Calculated properties

crystal & symmetry & functional & result \\
\hline
CaLaBiFeO6 & Pc & r2SCAN+U & states at the Fermi level per eV per atom of its element (Ca 3d) 0.004; states at the Fermi level per eV per atom of its element (La 5d) 0.006; states at the Fermi level per eV per atom of its element (La 4f) 0.004; states at the Fermi level per eV per atom of its element (Bi 6s) 0.14; states at the Fermi level per eV per atom of its element (Bi 6p) 0.002; states at the Fermi level per eV per atom of its element (Fe 3d) 0.020 \\
Sc3PtGe3 & C2/m & r²SCAN & states at the Fermi level per eV per atom of its element (Sc 3d) 0.62; states at the Fermi level per eV per atom of its element (Pt 5d) 0.20; states at the Fermi level per eV per atom of its element (Ge 4s) 0.010; states at the Fermi level per eV per atom of its element (Ge 4p) 0.22 \\
As$_{2}$BiSb$_{3}$Sc$_{6}$ & C2/m & r²SCAN & states at the Fermi level per eV per atom of its element (Sc 3d) 0.21; states at the Fermi level per eV per atom of its element (Bi 6s) 0.001; states at the Fermi level per eV per atom of its element (Bi 6p) 0.12; states at the Fermi level per eV per atom of its element (Sb 5s) 0.001; states at the Fermi level per eV per atom of its element (Sb 5p) 0.10; states at the Fermi level per eV per atom of its element (As 4s) 0.001 \\
AgLa$_{3}$Ni & C2/m & r²SCAN & states at the Fermi level per eV per atom of its element (La 5d) 0.92; states at the Fermi level per eV per atom of its element (La 4f) 0.089; states at the Fermi level per eV per atom of its element (Ni 3d) 0.27; states at the Fermi level per eV per atom of its element (Ag 4d) 0.040 \\